crystal, symmetry, case, functional, remark, result
monoclinic O2Zr, "P21/c, monoclinic", Ca_Zr–N_O complex, r²SCAN, the host may rearrange around Ca_Zr–N_O(0), charge-state transition level (0/+) referenced to the VBM 1.41 eV
zincblende InP, "F-43m, cubic", P_i center, HSE06, -, charge-state transition level (2+/3+) referenced to the VBM 0.18 eV; charge-state transition level (2+/3+) under the CBM 1.24 eV; charge-state transition level (+/2+) referenced to the VBM 0.22 eV; charge-state transition level (+/2+) under the CBM 1.19 eV; charge-state transition level (0/+) referenced to the VBM 0.73 eV; charge-state transition level (0/+) under the CBM 0.69 eV
"melt-quenched amorphous zirconium-aluminum-oxygen (18.2 at.% Zr, 18.2 at.% Al and 63.6 at.% O)", -, "Ag_i center, mean of the individual site values", r²SCAN, the same calculation in HSE06 failed its lab check; a learned potential made the glass, charge-state transition level (2+/3+) referenced to the VBM -0.11 eV; charge-state transition level (+/2+) referenced to the VBM 0.15 eV; charge-state transition level (0/+) referenced to the VBM 3.38 eV; charge-state transition level (−/0) referenced to the VBM 3.10 eV; charge-state transition level (+/3+) referenced to the VBM 0.02 eV; charge-state transition level (−/+) referenced to the VBM 3.24 eV
collinsite (Ca2Mg(PO4)2·2H2O), -, H_i center, HSE06, -, charge-state transition level (−/+) referenced to the VBM 4.55 eV; charge-state transition level (−/+) under the CBM 2.92 eV
rhombohedral LaAlO3, R-3c, N on O's site next to a vacancy of O, r²SCAN, -, charge-state transition level (2+/3+) referenced to the VBM 0.24 eV; charge-state transition level (+/2+) referenced to the VBM 1.07 eV; charge-state transition level (0/+) referenced to the VBM 2.95 eV; charge-state transition level (−/0) referenced to the VBM 3.36 eV
alpha-SnSe, Pnma, interstitial Sn, DD-RSH-CAM, further charges may be stable, charge-state transition level (0/2+) referenced to the VBM 0.73 eV; charge-state transition level (0/2+) under the CBM 0.24 eV
Ga8As7P, F-43m, interstitial As, r2SCAN with HSE06 band edges, -, charge-state transition level (0/+) referenced to the VBM 0.24 eV; charge-state transition level (0/+) under the CBM 1.25 eV
monoclinic ordered GeTe0.5Se0.5, "Pm, monoclinic", F_Se center, HSE06, -, charge-state transition level (−/0) referenced to the VBM 0.00 eV; charge-state transition level (−/0) under the CBM 0.20 eV